Calculated properties

Calculations on a surface Al atom (bonded to 9 Al, and to 2 O of the adsorbate; 0.1 Å above the adsorbate-free surface's top heavy atom) beside the adsorbed product of the step O2 → O* + O* (O2 dissociates at its O-O bond) on bare Al(111) (coverage 0.91 per nm²) with r2SCAN ΔSCF on r2SCAN+rVV10 geometries (remark: its lab check passed, but had no case like this; the product may have lower forms) yield an Al 2p3/2 core-level binding energy relative to E$_{F}$ (calibrated against one experimental peak) of 73.59 eV, an Al 2p3/2 CLS relative to the substrate component of 0.94 eV, an initial-state term of ΔE$_{B}$(Al 2p3/2) relative to the substrate line of 0.52 eV and a ΔBE_final(Al 2p3/2) vs. substrate peak of 0.42 eV.
With r2SCAN ΔSCF on r2SCAN+rVV10 geometries, we obtain for a surface Al atom (bonded to 3 N, and to Cl of the adsorbate; 1.7 Å below the adsorbate-free surface's top heavy atom) beside intact adsorbed HCl on AlN(0001), with three F for every four top Al atoms (coverage 1.00 per nm²) (remark: its lab check passed, but had no case like this; the slab has an unscreened polarization field; the slab's own field lowers the top's lines by roughly 0.55 eV against the substrate's; its calibration, in a metal, may not carry over; at best metastable, as a reacted form is lower; a bond of the surface opens) an E$_{B}$(Al 2p3/2) (adsorbate-free surface E$_{vac}$ = 0, calibrated to one experimental line) of 80.48 eV.